{"formula": "Ti2Ni2InSb", "sg": "I-42d", "xc": "DFT-r2SCAN", "C11 [GPa]": 241, "C12 [GPa]": 81.3, "C13 [GPa]": 82.5, "C33 [GPa]": 238, "C44 [GPa]": 69.1, "C66 [GPa]": 69.9}